Calculated properties

Calculations on gaseous GaOCl (name: chlorooxogallium) with G0W0@ωB97X-D3(BJ)//ωB97X-D3(BJ) (remark: not checked against measurements) yield a binding energy of occupied level 2, counted from the highest, with levels of like energy grouped of 12.2 eV, a binding energy of occupied level 3, counted from the highest, with levels of like energy grouped of 13.5 eV, a binding energy of occupied level 4, counted from the highest, with levels of like energy grouped of 15.9 eV, a binding energy of occupied level 5, counted from the highest, with levels of like energy grouped of 25.6 eV, a binding energy of occupied level 6, counted from the highest, with levels of like energy grouped of 26.5 eV and a binding energy of occupied level 7, counted from the highest, with levels of like energy grouped of 28.3 eV.

With LDA on PBEsol geometries, we obtain for antisite mixing between the sublattices of triniobium aluminide (Nb$_3$Al) (space group Pm$\bar{3}$n, No. 223) (long-range atomic order 0.75, ordered limit 1, random limit 0) a g(E$_F$), electronic density of states per atom at the Fermi level of 1.0 states/(eV atom) and an E − E$_{perfect}$ per atom of 0.012 eV atom⁻¹.

With DLPNO-CCSD(T)/CBS//B3LYP-D4 plus ωB97M-V/SMD solvation, we obtain for the aqueous cleavage of the Si-O bond of Si(OH)3-OSiH3 (a cluster model of SiO2) by water (helped by H3PO4) (3 further explicit waters, etchant at 1 mol/L, associative path) (remark: this method missed its lab check) a G$_{rel}$ of the 3rd intermediate (adduct, T = 25 °C, zero at isolated reactants) of 77.7 kJ mol⁻¹.

Calculations on polar orthorhombic (Pca21) HfO2 with Ca on 3.12% of the cation sites and Mo on 3.12% of the cation sites (stress-free, one quasi-random Hf30CaMoO64 cell, single domain, axis 1 the long one and 3 along the polarization as counted from fluorite) with r2SCAN+rVV10 (remark: not checked against measurements) yield a C11 of 371 GPa, a C22 of 398 GPa, a C33 of 387 GPa, a C23 of 128 GPa, a C13 of 107 GPa and a C12 of 141 GPa.